Computed values

- HfZrSn2O8 (space group I-4): MACE-MPA-0 (machine-learned potential) (remark: doubtful: the cell and its end members may not have kept one structure) enthalpy of mixing ΔH_mix from the I-42m end members Hf3ZrO8 and ZrSn3O8 -13.83 meV/atom